crystal, case, theory, remark, result
a-SiO2 surface at a coverage of 4.1 OH/nm², "band of the O-H stretch of weakly hydrogen-bonded OH bonded to Hf and Si (one mode per cell) at the reacting site after the step (O)2HfCl2* + H2O → (O)2HfCl(OH)* + HCl (earlier: HfCl4 binds at O-H and loses Cl as HCl, then the grafted group loses Cl as HCl to another O-H), lateral cell size 1.5 nm²", DFT-PBEsol, "not checked against measurements; one small patch, and a learned potential made the glass; the product may have lower forms; rough, from few k-points", "infrared band strength per cell, summed over the two in-plane axes 270 km/mol"
"amorphous Si2N2O with 1.7 NH2, 3.4 OH and 3.4 NH per nm²", "etch step (*NH)2(*O)SiF + HF(g) → (*NH)2SiF2 + *OH (HF breaking the Si-O back bond, with a neighbouring group of the surface as the proton's relay), at the Si that starts bonded to F at 1.59, O at 1.64, N at 1.69 and N at 1.71 Å, whose 1.64 Å bond breaks, 1.18 nm² cell", r²SCAN+rVV10, "one patch of a glass that a learned potential made; one site of one small amorphous model; the surface is metastable, as it has a lower form", "vacuum-aligned HOMO level of the starting slab -5.53 eV; energy of the lowest unoccupied state of the initial slab, referenced to vacuum -1.09 eV"
cubic yttrium oxide, "silicon-vacancy pair (Si_Y–V_Y), charge -2, on the Y site with 6 O at 2.25 to 2.33 Å, atom: O with 1 Si at 1.64 Å and 2 Y at 2.43 to 2.46 Å, 1.6 Å from the defect", DFT (r2SCAN), -, net Bader charge on O in the ground state -1.58 e; shift in the QTAIM atomic charge of O from its value in the defect-free crystal -0.11 e
polar orthorhombic (Pca21) HfO2 with Sc on 12.5% of the cation sites and W on 6.25% of the cation sites, "stress-free, one quasi-random Hf26Sc4W2O64 cell, uniform polarization reversal with oxygen crossing the cation planes, through Pbcm", DFT (r2SCAN), not checked against measurements, "ΔE_sw (switching barrier) 186.7 meV per formula unit; energy offset of the reversed-polarization state from the starting state, without dopant migration -0.4 meV per formula unit; P_sp (half the switching charge along c) 72.9 μC cm⁻²"